DFT results

Pb5CdSe6 (C2/m) by HSE06 (remark: doubtful) → mean electron mass 0.19 electron masses
Sn3S4Se2 (No. 12) by PBEsol+D3(BJ) (remark: doubtful) → mean electron mass 0.38 electron masses
CsRbHgGeSe4 (No. 23) by SCAN+rVV10 → mean electron mass 0.47 electron masses
Be2PN3 (No. 36) by vdW-DF3-opt2 → mean electron mass 0.58 electron masses
LuCuOTe (No. 129) by r²SCAN+D3(BJ)-ATM → mean electron mass 1.01 electron masses
Ca4CdCuO6 (No. 12) by r2SCAN → mean electron mass 2.18 electron masses
Al3GaS2Se4 (No. 8) by r²SCAN+D4 (remark: doubtful) → mean electron mass 0.44 electron masses
KRhTe2 (P-3m1) by rev-vdW-DF2 → mean electron mass 0.26 electron masses